Computed values

DFT (PBEsol) predicts that bismuth niobate [Cmc21] (ε_[010] = +1%, uniaxial) has a calculated band gap E_g of 2.27 eV. In experiments on unstrained BiNbO4 (phase not stated), the band gap is 2.6 eV.

MVS gives LuZrInAl [P4mm] (on the lattice of HfZrInAl) a near-Fermi-level density of states (DOS, window half-width ≈ 0.2 eV) of 0.800 states/eV per atom and a mean Fermi speed of 3.265 10⁵ m/s.